Calculated properties

We ran MACE-MPA-0 (machine-learned potential) on monoclinic MgS₃Sn in C2/c and found that its Voigt–Reuss–Hill shear modulus is 20.55 GPa, its Hill-averaged Young's modulus is 53.46 GPa, its ν (Hill average) is 0.301, its aggregate compressional wave velocity VP is 4.609 km/s, its polycrystalline shear wave velocity is 2.460 km/s and its Debye temperature (elastic) is 286.1 K. When L12 Fe₃Ge is calculated with PET-OMat-S (machine-learned potential), the Voigt–Reuss–Hill shear modulus is 64.40 GPa, the Hill-averaged Young's modulus is 168.7 GPa, the second-order elastic constant C11 is 193.6 GPa, the second-order elastic constant C12 is 124.8 GPa, the second-order elastic constant C44 is 97.89 GPa and the ν (Hill average) is 0.310.